First-principles data

Q: What does RPBE//r2SCAN+rVV10 give for the reaction Si-H* + MoO2Cl2 → Si-Cl* + MoHO2Cl (ligand's swap with surface hydrogen) on Si(100)-2×1 with both atoms of every dimer capped by a single H (1.18 nm² simulation cell) (remark: not checked against measurements)?
A: The adsorption energy before reaction (negative if bound) is 0.42 eV, the E$_{rxn}$ (separated products vs. separated reactants) is 0.57 eV, the energy of the adsorbed products relative to the separated reactants, before desorption is 0.92 eV and the desorption energy of the gaseous product is -0.34 eV.